First-principles data

At the GGA-PBEsol level, monoclinic Y3Zn2CdIn6 (space group C2/m) shows an electronic density of states near the Fermi level (within about 0.4 eV) of 0.358 states/eV per atom, a Hill shear modulus of 43.88 GPa, an E_Hill of 108.6 GPa, a largest normal-mode wavenumber at the simulation cell's Brillouin-zone center of 190.7 1/cm, an enthalpy of mixing ΔH_mix from the P4/mmm end members YZnIn2 and YCdIn2 of 3.188 meV/atom and an isotropic Poisson ratio (VRH) of 0.237.

At the r²SCAN level, W3TiSe4Te4 (space group Pmm2) (remark: doubtful: it includes the strain energy of another functional's geometry) shows a formation energy of -0.46 eV per atom.

At the rVV10 level, monoclinic ZrPt2Se5Te (space group Cm) (remark: without LO-TO splitting) shows an ω_max(Γ) of 248 1/cm.

According to PET-OMat-S (machine-learned potential), tetragonal BaRhCoAs2 (space group I-4m2) has a formation energy of -0.69 eV per atom.

At the rVV10 level, monoclinic PtSBr2 (space group P2_1/m) ((100) biaxial strain, ε = -1%) shows a softest optical mode frequency at q = 0 (negative if unstable) of 36.67 1/cm.

At the TM level, trigonal Cd2Al2Se5 (space group P-3m1) (in the Mg2Al2Se5 lattice) shows a calculated electronic band gap of 0.80 eV.

At the PET-OMAD-S (machine-learned potential) level, tetragonal BeGeSb2 (space group I-42d) shows an average volume per atom of 24.9 Å³ per atom.

At the TPSS level, PtSiGe (space group Pmn21) shows a formation energy of -0.37 eV per atom.